Computed values

RbGa3 [I-4m2] was studied in r2SCAN, where its calculated electronic band gap equals 0.43 eV.

Within r2SCAN, Nb5V [C2/m] is found to have a density of 8.17 g/cm^3, an energy above the lowest-energy combination of other phases of 37 meV/atom, an E_coh of 6.12 eV/atom and a DOS(E_F) of 1.18 per eV per atom.

La3BiO6 [P21/m] was studied in HSE06, where its calculated minimum direct band gap equals 4.21 eV.

MnCo3B4 [Pm] was studied in r2SCAN, where its shear modulus G equals 143 GPa and its Young's modulus equals 363 GPa.

NaPtAlO4 [Imma] was studied in r2SCAN+rVV10, where its shear modulus G equals 61 GPa and its Young's modulus equals 162 GPa.

Within r2SCAN+U, NaCe(SO4)2·H2O [P32] (remark: the magnetic order is undecided) is found to have a net magnetization of 0.07 Bohr magnetons per atom.

Within r2SCAN, a (011)-oriented surface of KCuHfS3 [Cmcm] is found to have a surface formation energy of 0.49 J/m^2.

Within r2SCAN, a (010)-oriented surface of CuGaSeS [Cc] is found to have a surface formation energy of 0.46 J/m^2.

Within r2SCAN+rVV10, OsVTe3 [P21/m] is found to have a density of 8.10 g/cm^3, an energy above the lowest-energy combination of other phases of 283 meV/atom, an E_coh of 4.30 eV/atom and a DOS(E_F) of 0.27 per eV per atom.

The (001) surface of Re2Be [I4/mcm] was studied in r2SCAN, where its surface formation energy equals 3.97 J/m^2.

Si2BP [I-42d] was studied in AFQMC on cohesion (with the RPA's size correction), where its AFQMC atomization energy per atom equals 4.96 eV/atom and its correlation share of E_coh equals 37 %.

Within r2SCAN, a (010)-oriented surface of CaYNi [Cmcm] (spin-restricted) is found to have a work function φ of 2.62 eV.